{"compound": "amorphous SiO2 with 4.1 OH/nm²", "system": "reaction O-H* + HfCp(OMe)3 → O-Hf(C5H5)(OMe)2* + MeOH (HfCp(OMe)3 = (cyclopentadienyl)trimethoxohafnium) at a full inhibitor layer of bis(dimethylamino)dimethylsilane (bound by SiMe2(NMe2)2 + H* → SiC4H12N* + C2H7N; 2.1 per nm²), 1.45 nm² cell", "method": "r2SCAN+rVV10", "remark": "one patch of a glass that a learned potential made; the slab has a lower form", "shorter of the two reacting H-O distances at the TS [Å]": 1.07, "longer reacting H-O distance at the transition state [Å]": 1.37, "shorter of the two reacting Hf-O distances at the TS [Å]": 2.14, "longer reacting Hf-O distance at the transition state [Å]": 2.50}